Within DFT-r2SCAN, a neutral Cs vacancy (4-fold site) in Cs3OsO4 (I4/mmm) (32-atom cell) is found to have a mean outward relaxation of the nearest neighbours around the defect of 0.155 Å and a greatest distance moved by any host atom of 1.260 Å. The (100) facet of CdHg₂SeTe₂ (Imm2) (d_slab = 4.5 Å) was studied in HISS+SOC, where its CBM depth below vacuum equals 3.79 eV. The (110) surface of MgCd2Te3 (Cmc21) (13.5 Å film) was studied in sX-LDA, where its calculated bandgap energy equals 2.15 eV. Within DFT-PBEsol, HfZrPd2Ge4 (P4mm) is found to have a mean density of states in a window of roughly ±0.4 eV centred on E_F of 0.516 states/eV per atom.